DFT results

At the DFT-r2SCAN level, Li2SrTiSe4 (I-42m) shows a magnetic moment of 0.00 μB per atom.
According to DFT-HSE06, KInBi3P (Pnma) has a theoretical minimum direct energy gap of 0.25 eV.